Calculated properties

Compound, Case, Theory, Remark, Result
"hydroxylated (-111) surface of monoclinic HfO₂, with 2.3 terminal and 2.3 bridging OH per nm²", "one impact of a neutral 25 eV Ar atom, straight down the normal, aimed 0.89 Å off the O atom sitting 1.8 Å below the top and 1.97 Å off the O atom sitting 1.3 Å below the top, slab at 0 K", r2SCAN molecular dynamics, "one trajectory, not a mean", "greatest depth of the Ar (below the host's highest atom, negative above it) 1.16 Å; closest approach of the projectile to any H atom 2.47 Å; closest approach of the projectile to any Hf atom 1.83 Å; closest approach of the projectile to any O atom 1.74 Å"
Zn substituting for Ru at the Σ3 (111)[1-10] symmetric tilt grain boundary in CsCl-type RuAl, one solute atom per 0.62 nm², r²SCAN, "not checked against measurements; a lower, rearranged form isn't counted; the fracture surfaces are metastable", Rice-Wang change in the work of separation per solute atom (negative if embrittling) (solute at its most stable site on either fracture surface) -1.64 eV; change in the work of separation per area (solute at its most stable site on either fracture surface) -0.43 J/m²; free-surface segregation energy from a substitutional site in bulk RuAl (negative if bound) (solute at its most stable site on either fracture surface) -1.72 eV
"amorphous SiO₂ surface with OSiMe3 and OH densities of 2.1 and 2.1 nm⁻², respectively", "surface Si atom (bonded to O and 2 C, and to O of the adsorbate; 1.7 Å below the adsorbate-free surface's top heavy atom) beside reacted atomic O (turned into CH3O (with CH3 from the slab, on Si)), adsorption density 0.69 nm⁻²", HSE06 ΔSCF on r2SCAN+rVV10 geometries, "its lab check passed, but had no case like this; one small patch, and a learned potential made the glass; the surface is metastable, as it has a lower form; other products may be lower", "core-level Si 2p3/2 binding energy (from the vacuum level of the adsorbate-free surface, calibrated to one measured line) 106.32 eV; core-level Si 2p3/2 binding-energy shift (relative to the substrate's own line) -2.10 eV"
"thermal ALD of RhAl on Al/Rh-terminated RhAl(110) from Rh(acac)3, then AlH3(N(CH3)3)", "doses: 10 Pa for 2 s then 100 Pa for 10 s, with 5 s purges, acac: acetylacetonate", a mean-field microkinetic model on r2SCAN+rVV10//rev-vdW-DF2 (worse than guessing on published processes), "this model missed its lab check; the model has no sink for the precursor's carbon, so any that stays limits growth; the cycles deposit an excess of the co-reactant's metal, with solid Al2O3 favoured; the co-reactant alone keeps depositing its own metal", net Rh growth per cycle (400 °C) 0.0055 atoms/nm²